{"formula": "WC", "sg": "P-6m2", "case": "free-standing 0.71 nm thick (0001) film, 5 atomic layers, both faces W-terminated, 300 K, current along [11-20]", "xc": "PBEsol + non-self-consistent spin-orbit coupling on rescaled r2SCAN geometries", "remark": "not checked against measurements", "width-normalized ballistic conductance [G₀/nm]": 6.11, "specific ballistic conductance G_b/A [×10¹⁵ S/m²]": 0.670, "ballistic G/A as a fraction of the bulk value": 2.24, "fraction of bulk conductivity at the same constant scattering time": 2.12}
{"formula": "Co1 Si2", "sg": "No. 225", "case": "free-standing (111) slab, 4.91 nm thick,, 48 atomic layers thick, terminated on each side by Si 0.77 Å above the next Co plane before relaxation, current in the [1-21] direction at 300 K", "xc": "DFT-r2SCAN", "remark": "not checked against measurements", "width-normalized ballistic conductance [G₀/nm]": 47.7, "specific ballistic conductance G_b/A [×10¹⁵ S/m²]": 0.753, "ballistic G/A as a fraction of the bulk value": 0.928, "fraction of bulk conductivity at the same constant scattering time": 0.781}
{"formula": "Al1 Co1", "sg": "No. 221", "case": "free-standing (110) slab, 1.2 nm thick,, 6 atomic planes, ordered array of 8.9 N adatoms per nm² on the upper surface, at 300 K, current flow in the [001] direction", "xc": "RPBE on rescaled PBEsol geometries", "remark": "not checked against measurements", "ballistic conductance per unit width at E − E_F = -0.2 eV [G₀/nm]": 9.47, "ballistic conductance per unit width at E − E_F = -0.1 eV [G₀/nm]": 8.76, "ballistic conductance per unit width at E − E_F = +0.1 eV [G₀/nm]": 7.64, "ballistic conductance per unit width at E − E_F = +0.2 eV [G₀/nm]": 8.38}
{"formula": "Ir", "sg": "No. 225", "case": "free-standing (100) slab, 1.16 nm thick,, 6 atomic planes, ordered array of 6.7 Cl adatoms per nm² on the upper surface, at 300 K, current flow in the [011] direction", "xc": "RPBE on rescaled r2SCAN geometries", "remark": "not checked against measurements", "ballistic conductance per unit width at E − E_F = -0.2 eV [G₀/nm]": 20.1, "ballistic conductance per unit width at E − E_F = -0.1 eV [G₀/nm]": 18.4, "ballistic conductance per unit width at E − E_F = +0.1 eV [G₀/nm]": 17.4, "ballistic conductance per unit width at E − E_F = +0.2 eV [G₀/nm]": 17.3}
{"formula": "Si2 Ti1", "sg": "No. 70", "case": "free-standing (010) slab, 0.41 nm thick,, cell axes a, b, c in order of increasing length, atomic layers: 6, termination: Si on both faces, unrelaxed outermost Si–Ti interlayer spacing: 0.72 Å, temperature: 300 K, transport direction: [100]", "xc": "PBEsol on rescaled r2SCAN geometries", "remark": "not checked against measurements; partly reconstructed from the ideal cut; very sensitive to the Fermi level", "ballistic conductance per unit width at E − E_F = -0.2 eV [G₀/nm]": 1.63, "ballistic conductance per unit width at E − E_F = -0.1 eV [G₀/nm]": 1.43, "ballistic conductance per unit width at E − E_F = +0.1 eV [G₀/nm]": 2.14, "ballistic conductance per unit width at E − E_F = +0.2 eV [G₀/nm]": 2.83}
{"formula": "Mo", "sg": "No. 229", "case": "free-standing (110) slab, 1.78 nm thick,, 8 atomic layers thick, [001] transport direction, T = 300 K", "xc": "DFT-r2SCAN", "remark": "not checked against measurements", "width-normalized ballistic conductance [G₀/nm]": 30.9, "specific ballistic conductance G_b/A [×10¹⁵ S/m²]": 1.34, "ballistic G/A as a fraction of the bulk value": 1.09, "fraction of bulk conductivity at the same constant scattering time": 0.941}
{"formula": "W", "sg": "No. 229", "case": "free-standing (110) slab, 1.35 nm thick,, 6 atomic layers thick, [001] transport direction, T = 300 K", "xc": "PBEsol on rescaled r2SCAN geometries", "remark": "not checked against measurements", "width-normalized ballistic conductance [G₀/nm]": 20.7, "specific ballistic conductance G_b/A [×10¹⁵ S/m²]": 1.20, "ballistic G/A as a fraction of the bulk value": 1.21, "fraction of bulk conductivity at the same constant scattering time": 1.06}
{"formula": "Al1 Ir1", "sg": "No. 221", "case": "free-standing (111) slab, 3.03 nm thick,, 35 atomic layers, Al-terminated on both sides, T = 300 K, transport along [10-1]", "xc": "RPBE on rescaled r2SCAN geometries", "remark": "not checked against measurements", "ballistic conductance per unit width at E − E_F = -0.2 eV [G₀/nm]": 14.1, "ballistic conductance per unit width at E − E_F = -0.1 eV [G₀/nm]": 12.2, "ballistic conductance per unit width at E − E_F = +0.1 eV [G₀/nm]": 11.7, "ballistic conductance per unit width at E − E_F = +0.2 eV [G₀/nm]": 12.4}
{"formula": "Al1 Ru1", "sg": "No. 221", "case": "free-standing (100) slab, 1.04 nm thick,, thickness 7 atomic layers, two Al-terminated surfaces, plus an ordered top-side F adlayer, areal density 5.6 at./nm², T = 300 K, I ∥ [011]", "xc": "PBEsol on rescaled r2SCAN geometries", "remark": "not checked against measurements", "width-normalized ballistic conductance [G₀/nm]": 12.1, "specific ballistic conductance G_b/A [×10¹⁵ S/m²]": 0.900, "ballistic G/A as a fraction of the bulk value": 0.657, "fraction of bulk conductivity at the same constant scattering time": 0.580, "ballistic conductance relative to the clean film along the same crystal direction": 1.15}
{"formula": "Pt1 Si1", "sg": "No. 62", "case": "free-standing (010) slab, 0.54 nm thick,, 3 atomic layers thick, [001] transport direction, T = 300 K", "xc": "PBEsol + non-self-consistent spin-orbit coupling on rescaled r2SCAN geometries", "remark": "not checked against measurements", "width-normalized ballistic conductance [G₀/nm]": 2.99, "specific ballistic conductance G_b/A [×10¹⁵ S/m²]": 0.430, "ballistic G/A as a fraction of the bulk value": 1.10, "fraction of bulk conductivity at the same constant scattering time": 0.637}
{"formula": "Ru", "sg": "P63/mmc", "case": "free-standing 0.7 nm thick (10-10) film, 6 atomic layers, both faces Ru-terminated and cut 0.78 Å above the next layer, with 8.7 N atoms/nm² adsorbed in an ordered layer on the top face, 300 K, current along [0001]", "xc": "RPBE on rescaled r2SCAN geometries", "remark": "not checked against measurements; functionals differ widely on its moments", "width-normalized ballistic conductance [G₀/nm]": 6.73, "specific ballistic conductance G_b/A [×10¹⁵ S/m²]": 0.734, "ballistic G/A as a fraction of the bulk value": 0.445, "fraction of bulk conductivity at the same constant scattering time": 0.168, "ratio of majority-spin to total ballistic conductance [%]": 56, "ballistic conductance relative to the clean film along the same crystal direction": 0.552}
{"formula": "Rh", "sg": "No. 225", "case": "free-standing (111) slab, 1.32 nm thick,, 6 atomic layers thick, [1-21] transport direction, T = 300 K", "xc": "DFT-r2SCAN", "remark": "not checked against measurements; magnetic here, unlike the bulk, perhaps spuriously; functionals differ widely on its moments", "width-normalized ballistic conductance [G₀/nm]": 30.7, "specific ballistic conductance G_b/A [×10¹⁵ S/m²]": 1.80, "ballistic G/A as a fraction of the bulk value": 0.782, "fraction of bulk conductivity at the same constant scattering time": 0.650, "ratio of majority-spin to total ballistic conductance [%]": 47}
{"formula": "Mo1 P1", "sg": "No. 187", "case": "free-standing (10-10) slab, 1.12 nm thick,, thickness: 8 atomic layers, non-equivalent faces, top termination: P, top-side adsorbate: Cl (ordered, 9.7 atoms/nm²), T = 300 K, J ∥ [1-210]", "xc": "PBEsol + non-self-consistent spin-orbit coupling on rescaled r2SCAN geometries", "remark": "not checked against measurements; the adsorbed atoms are so close that they probably repel and overlap", "ballistic conductance per unit width at E − E_F = -0.2 eV [G₀/nm]": 8.62, "ballistic conductance per unit width at E − E_F = -0.1 eV [G₀/nm]": 8.08, "ballistic conductance per unit width at E − E_F = +0.1 eV [G₀/nm]": 7.94, "ballistic conductance per unit width at E − E_F = +0.2 eV [G₀/nm]": 8.16}
{"formula": "NiSi2", "sg": "Fm-3m", "case": "free-standing 0.45 nm thick (100) film, 3 atomic layers, both faces Si-terminated, 300 K, current along [001]", "xc": "DFT-r2SCAN", "remark": "not checked against measurements", "ballistic conductance per unit width at E − E_F = -0.2 eV [G₀/nm]": 8.41, "ballistic conductance per unit width at E − E_F = -0.1 eV [G₀/nm]": 8.72, "ballistic conductance per unit width at E − E_F = +0.1 eV [G₀/nm]": 8.43, "ballistic conductance per unit width at E − E_F = +0.2 eV [G₀/nm]": 8.31}
{"formula": "Al1 Rh1", "sg": "No. 221", "case": "free-standing (111) slab, 3.01 nm thick,, 35 atomic layers, Al-terminated on both sides, T = 300 K, transport along [10-1]", "xc": "DFT-r2SCAN", "remark": "not checked against measurements", "ballistic conductance per unit width at E − E_F = -0.2 eV [G₀/nm]": 15.4, "ballistic conductance per unit width at E − E_F = -0.1 eV [G₀/nm]": 15.5, "ballistic conductance per unit width at E − E_F = +0.1 eV [G₀/nm]": 14.6, "ballistic conductance per unit width at E − E_F = +0.2 eV [G₀/nm]": 15.6}
{"formula": "NiAl", "sg": "Pm-3m", "case": "free-standing 0.72 nm thick (100) film, 5 atomic layers, both faces Al-terminated, with 6.1 Cl atoms/nm² adsorbed in an ordered layer on the top face, 300 K, current along [010]", "xc": "RPBE on rescaled r2SCAN geometries", "remark": "not checked against measurements", "width-normalized ballistic conductance [G₀/nm]": 7.54, "specific ballistic conductance G_b/A [×10¹⁵ S/m²]": 0.802, "ballistic G/A as a fraction of the bulk value": 0.831, "fraction of bulk conductivity at the same constant scattering time": 0.837}